- monoclinic CuGaPt4 in C2/m, monoclinic: HISS calculated band gap E_g 0.00 eV
- orthorhombic ordered Ga0.125Al0.875Sb0.5As0.5 in Pmm2, orthorhombic: HSE06 hybrid DFT mean interatomic distance between antimony and its 4 nearest neighbouring atoms 2.630 Å
- tetragonal Si6VW2 in I4/mmm, tetragonal: r2SCAN meta-GGA lattice constant a 3.182 Å, cell parameter along the c axis 23.36 Å
- Ba6CaMg, (100)-cut slab, film thickness ca. 10 Å, Miller indices {110} referred to the underlying tetragonal lattice: DFT-LDA work function φ 2.59 eV
- tetragonal AlAuCuInTe4 in I-4, tetragonal: DFT (PBEsol) Hill-averaged shear modulus G_H 19.62 GPa, Young's modulus E in the Hill approximation 52.46 GPa, maximum zone-centre vibrational frequency of the computational cell 313.2 1/cm, mixing enthalpy with respect to I-42m Cu2InAlTe4 and I-42m Au2InAlTe4 -2.158 meV atom⁻¹, isotropic Poisson ratio (VRH) 0.337, polycrystalline P-wave velocity 3.527 km s⁻¹
- cubic HfNiPtZn in F-43m, cubic, neutral Pt-on-Hf antisite defect (PtHf), 32-atom supercell: BEEF-vdW electronic density of states near the Fermi level (within about 0.4 eV) 0.582 states/eV per atom
- monoclinic HgPb2S3 in C2/m, monoclinic: HSE06 hybrid DFT (remark: doubtful) direction-averaged hole mass m_h (harmonic mean) 0.402 m₀
- monoclinic Pb2Se3Tl2(110) surface in C2/m, monoclinic, 4.1 Å slab: GAM E_vac − E_CBM 3.28 eV
- trigonal Ag3C6CoN6 in P-31m, trigonal, neutral Ag-site vacancy (VAg), pure-element reservoirs, 32-atom supercell: SCAN+rVV10 (remark: doubtful: it includes the strain energy of another functional's geometry) defect formation enthalpy ΔH_f 2.23 eV
- monoclinic hafnium disilicide in C2/c, monoclinic, substitutional Ga impurity at the Hf site (GaHf), 1 out of 10: HSE06 hybrid DFT substitutional energy 4.32 eV
- hexagonal Ca3Sn(0001) surface in P6_3/mmc, hexagonal, 8.3 Å slab: DFT (PBEsol) (remark: doubtful) work function φ 3.03 eV
- cubic Co4NbSc in F-43m, cubic, neutral Sc-site vacancy (VSc), 24-atom supercell: HSE06 hybrid DFT electronic density of states near the Fermi level (within about 0.4 eV) 0.747 states/eV per atom